Simulation summary

| formula | symmetry | system | theory | remark | result |
|---|---|---|---|---|---|
| (OH + H)/Si(100)-(2×1) (1 OH and 1 H per dimer, all OH on the same side of the row) | - | reaction aniline → NHPh* + H* (by N-H scission, opening one of the surface's Si-Si bonds), 10 Pa gas pressure, 1.18 nm² cell | transition-state theory on optB88-vdW//r2SCAN+rVV10 | r2SCAN+rVV10 missed its lab check on sticking probabilities; the saddle covers only part of the step | Arrhenius activation energy E_a with the adsorbed state as initial state, T = 250 °C 1.26 eV; log k (base 10, k in s⁻¹) for the surface reaction from the adsorbed state at 250 °C 0.8; lg(k_rev/s⁻¹), T = 250 °C -0.6; base-10 logarithm of the per-site forward rate in s⁻¹ at 250 °C, assuming no reverse reaction -5.3 |
| amorphous HfO2 with 6.7 OH per nm², carrying the product of MoF6 → MoF5* + F* (with one of the surface's O pulled off it and onto the Mo in the product's settled form) | - | reaction MoOF5* + H2 → MoHOF4* + HF, 1.19 nm² cell, gas at 10 Pa | transition-state theory on optB88-vdW//r2SCAN+rVV10 | not checked against measurements; a higher saddle may lie on the way; an unconfirmed saddle; one patch of a glass that a learned potential made; the precursor's own reaction is doubtful; with estimated vibrations | Arrhenius activation energy E_a with the adsorbed state as initial state, T = 250 °C 1.42 eV; log k (base 10, k in s⁻¹) for the surface reaction from the adsorbed state at 250 °C -1.8; lg(k_rev/s⁻¹), T = 250 °C 10.6; log10 γ (γ = reaction probability per collision) at 250 °C -15.3 |
| CoSi2(111) without adsorbates, its outer trilayer consisting of one Co plane between two Si planes | - | surface Co atom (bonded to 7 Si, and to O of the adsorbate; 0.7 Å below the adsorbate-free surface's top heavy atom) beside intact adsorbed HCHO, coverage 0.91 × 10¹⁴ cm⁻² | PBEsol ΔSCF on r2SCAN+rVV10 geometries | its lab check passed, but had no case like this; its calibration, in a metal, may not carry over | cobalt 2p3/2 electron binding energy below the Fermi level after calibration against a single experimental peak 778.22 eV |
| VBr3 | R-3 | - | optB88-vdW//rev-vdW-DF2 | not checked against measurements; open d shells are described poorly without a U | E_form (from solid V and Br₂ gas) -1.2 eV atom⁻¹ |
| gaseous BH2 | - | - | PBE0-D3(BJ) | - | B-H bond length (central atom to ligand) 1.191 Å; IAO partial charge of the central B atom -0.07 e; QTAIM charge on the central B 1.27 e |
| underdense amorphous InGaZnO4 of density 5.24 g/cm³ | - | Zn atom (bonded to 4 O at 1.93 to 2.02 Å) (the higher in coupling of 2 such), melt-quench model no. 8, without defects | LAK on r2SCAN geometries | such values missed their lab check; a learned potential made the glass | ⁶⁷Zn quadrupole coupling constant (C_Q) -17.1 MHz |
| coherent rutile TiO2/ZrO2 multilayer with periodic (101) stacking | - | 2/1 periodicity in cation planes, lattice fixed at its zero-stress parameters, space group P21/c, directions as in ideal rutile, single domain at T = 0 K | r2SCAN+rVV10 with PBEsol's Born charges and ε∞ | this method missed its lab check; the rutile cell can't hold a distortion that may lower it; undoped rutile TiO2 comes out much too soft | smallest principal value of the zero-frequency dielectric tensor 73.5; median eigenvalue of the static permittivity tensor ε_s 107; max. principal static k-value 148 |
| a-In-Zn-O (cation ratio In:Zn = 1:2) | - | Zn atom (bonded to 4 O at 1.94 to 2.07 Å), melt-quench model no. 2, without defects | r2SCAN with semicore states | such values missed their lab check; a learned potential made the glass | ⁶⁷Zn quadrupole coupling constant (C_Q) -20.6 MHz |
| gaseous WO2(NEtMe)2⁺ | - | doublet, cation of: bis(ethylmethylamido)dioxotungsten | ωB97X-D3(BJ) | - | ZPE correction 6.212 eV |
| polar orthorhombic (Pca2_1) Hf0.5Zr0.5O2, Gd on 6.25% of cation sites, Ce on 3.12% of cation sites, compensating O vacancies on 1.56% of O sites | - | mechanically free, single Zr15Hf14Gd2CeO63 SQS, monodomain, long axis as 1, polarization as 3, sign of P taken from the fluorite reference | HSE06 hybrid DFT | not checked against measurements | C11 338 GPa; C22 390 GPa; C33 388 GPa; C23 128 GPa; C13 106 GPa; C12 133 GPa |
| the reaction CCCC* → CCC* + C* on Al-terminated θ-CuAl2(001) | - | - | harmonic transition-state theory on RPBE//rev-vdW-DF2 | the surface itself rearranges; a much lower path may exist | log₁₀(k_−1/s⁻¹), reverse step, per site with θ = 1 for each reacting adsorbate, T = 300 °C 0.3 |
| (101) surface of α-cristobalite SiO2 with 4.9 Q³ silanols/nm² | - | band of the O-H stretch of weakly hydrogen-bonded OH bonded to Si (one mode per cell) at the reacting site before the step O-H* + Hf(MeCp)2Me(OMe) → O-Hf(MeCp)2(OMe)* + CH4, lateral cell size 1.6 nm² | GGA-PBEsol | not checked against measurements; rough, from few k-points | infrared intensity per cell, sum of the two in-plane polarizations 540 km/mol |
| Ru(0001) surface, no adsorbates or surface termination groups | - | reaction HfCl4 → HfCl3* + Cl* (dissociative adsorption), 1.01 nm² slab cell | transition-state theory on rev-vdW-DF2//r2SCAN+rVV10 | r2SCAN+rVV10 missed its lab check on barriers | log10 of the rate constant in s⁻¹ from the adsorbed state at 100 °C 12.0; log10 of the rate constant in s⁻¹ from the adsorbed state at 200 °C 12.1; log10 of the rate constant in s⁻¹ from the adsorbed state at 300 °C 12.2; log10 of the rate constant in s⁻¹ from the adsorbed state at 400 °C 12.2 |
| free-standing (100) slab of monoclinic (P21/c) Hf0.5Zr0.5O2 with 6 cation layers | - | Hf/Zr in alternate layers, double-sided adsorption, 4 H2O per side, cell area 27 Å² | r2SCAN+rVV10 | not checked against measurements; some molecules are loosely bound and turn easily; sensitive to the arrangement of H; the k-mesh can miss a band edge | ionisation energy I measured to the upper of the slab's two vacuum levels 7.66 eV; lower of the two faces' vacuum levels minus the valence band edge energy 7.57 eV; electron affinity (E_vac − E_C), higher-E_vac face 3.35 eV; E_vac − E_CBM on the side where the vacuum level is lower 3.27 eV; calculated E_gap (counting any surface states) 4.3 eV |
| 4H-SiC | - | N_i defect | G0W0 from r2SCAN + r2SCAN relaxation energies | a lower state may be missing; a charge may not be stable; the host's gap may be too narrow; not converged with the cell's size; not checked against measurements | (2+/+) charge transition level above the VBM 0.18 eV |
| amorphous Ga-Zn oxide (Ga:Zn = 1:1) | - | O atom (bonded to 3 Ga; 3.08 Å from the defect) at an O vacancy holding two H (charge 0; as two H on metals; the missing O was bonded to 2 Ga and 1 Zn; nearest metals Ga at 1.8 Å, Zn at 1.9 Å, Ga at 2.2 Å, Zn at 3.2 Å and Ga at 3.2 Å) | HSE06 on r2SCAN geometries | such values missed their lab check; a learned potential made the glass | ¹⁷O quadrupolar coupling constant C_Q 5.94 MHz |
| the first intermediate in the aqueous cleavage of the Si-N bond of SiF-NH at a corner of the cage Si4(NH)6, whose other corners bear H (a cluster model of silicon nitride) by water | - | 3 further explicit waters, in pure water, associative path; at this point: adduct | ωB97M-V/SMD//B3LYP-D4 | - | WBI of the Si–N bond to the leaving group 0.71; intrinsic atomic orbital (IAO) charge on the Si center 1.81 e; charge of the departing N atom in the intrinsic atomic orbital basis -1.18 e; Si–O Wiberg index for the newly created bond 0.72 |
| gaseous V(SH)3 | - | name: tris(sulfanyl)vanadium | binary-encounter-Bethe (BEB) theory on Hartree-Fock orbitals with an ωB97M-V threshold | not checked against measurements; its ionization threshold is unsure; Hartree-Fock's electronic state may differ from DFT's | Maxwellian-averaged ionization rate coefficient at an electron temperature of 2 eV 5.3e-16 m³/s; Maxwellian-averaged ionization rate coefficient at an electron temperature of 3 eV 4.1e-15 m³/s; Maxwellian-averaged ionization rate coefficient at an electron temperature of 5 eV 2.5e-14 m³/s; Maxwellian-averaged ionization rate coefficient at an electron temperature of 10 eV 1.2e-13 m³/s |
| bare wurtzite ZnO(10-10) surface | - | surface O atom (bonded to 2 Zn, and to Hf of the adsorbate; 0.3 Å above the adsorbate-free surface's top heavy atom) beside the adsorbed product of the step Hf(NMe2)4 → Hf(NMe2)3* + NMe2*, coverage 0.75 × 10¹⁴ cm⁻² | r2SCAN ΔSCF on r2SCAN+rVV10 geometries | its lab check passed, but had no case like this; the product may have lower forms | O 1s binding energy (referenced to the vacuum level of the adsorbate-free surface, calibrated to one measured line) 535.64 eV; O 1s CLS relative to the substrate component 0.17 eV; O 1s BE shift from the substrate line (initial-state part only) 0.27 eV; O 1s core-level shift from the substrate line (final-state part only) -0.10 eV |
| amorphous Ga-Zn oxide (Ga:Zn = 1:2) | - | O atom (neighbours Zn at 1.89 Å (which has 4 O), Zn at 1.98 Å (4 O), Ga at 2.01 Å (4 O), Zn at 2.12 Å (4 O); 2.99 Å from the defect) at an O vacancy (charge +1; the missing O was bonded to 1 Ga and 3 Zn; nearest metals Ga at 2.0 Å, Zn at 2.1 Å, Zn at 2.3 Å, Zn at 2.4 Å and Zn at 3.5 Å) | LAK on r2SCAN geometries | not checked against measurements; a learned potential made the glass; this form is never the stable one in HSE06 | isotropic hyperfine interaction constant of the ¹⁷O nucleus -63.4 MHz; ¹⁷O HFC tensor principal value of least magnitude -55.9 MHz; intermediate-magnitude principal component of the oxygen-17 hyperfine interaction -56.4 MHz; largest-magnitude principal value of the ¹⁷O hyperfine tensor -77.8 MHz |
| tantalum nitride (TaN) | P-6m2, No. 187 | WC-type, (10-10)[-12-10] shear, other stress components relaxed | r2SCAN meta-GGA | - | normal strain ε_n across the shear plane at γ = 1.4% 0.0 %; normal strain ε_n across the shear plane at γ = 3.5% 0.1 %; normal strain ε_n across the shear plane at γ = 7% 0.4 %; normal strain ε_n across the shear plane at γ = 10.5% 0.9 %; normal strain ε_n across the shear plane at γ = 14% 1.6 %; normal strain ε_n across the shear plane at γ = 17.5% 2.4 % |
| gas-phase dissociative electron attachment e⁻ + TiCl(NMe2)2 → Ti(NMe2)2⁻ + Cl | - | - | PBE0-D3(BJ)//ωB97X-D3(BJ) | not checked against measurements | thermodynamic threshold energy at 0 K 4.81 eV |
| the fourth intermediate in the aqueous cleavage of the Si-N bond of Si(NH2)2F-NHSiH3 (a cluster model of silicon nitride) by HF | - | 2 further explicit waters, etchant at 1 mol/L, associative path; at this point: adduct | B3LYP-D4/C-PCM | - | r(Si–N_leaving) 1.989 Å; new-bond length d(Si–O) 1.729 Å; bond angle between the newly attached and departing groups 92 degrees |
| transition state for O penetration into the Al-terminated RuAl(100) surface | - | O areal density 1.4 nm⁻², path endpoints: lowest-energy sites on the surface and up to 2.15 Å below it | rev-vdW-DF2 | - | perpendicular height of oxygen measured from the outermost atoms of the clean surface -0.27 Å; d_min(O–Al) 1.80 Å; d_min(O–Ru) 2.03 Å; net charge on oxygen (Bader partitioning) -1.22 e |